SiCl$_3$CH$_3$(ads) → CH$_3$(ads) + SiCl$_3$(ads) on mixed-terminated (Co/Si) CoSi$_2$(110); harmonic transition-state theory on rev-vdW-DF2 (remark: this method missed its lab check on barriers; a lower path, on which other bonds change too, may exist); log10 of the forward rate coefficient in s⁻¹ at 200 °C: -5.0; log10 of the forward rate coefficient in s⁻¹ at 300 °C: -2.1; log10 of the forward rate coefficient in s⁻¹ at 400 °C: 0.0; log10 of the site-normalized backward rate constant in s⁻¹ at unit coverages, 300 °C: -5.7; log10 of the reactive sticking coefficient at 300 °C: -14.4
diamond cubic Si in Fd-3m, S on Si's site next to interstitial N, charge 0, spin 1/2, about Cs symmetry, nucleus: Si with 1 S at 2.30 Å and 3 Si at 2.34 to 2.35 Å, 3.9 Å from the atom with the most spin; hybrid DFT (HSE06) (remark: the cell is far too small for this state; the isotropic part lacks core polarization); ²⁹Si Fermi contact term: -21.1 MHz; ²⁹Si anisotropic hyperfine parameter b (with A∥ = a + 2b): -6.75 MHz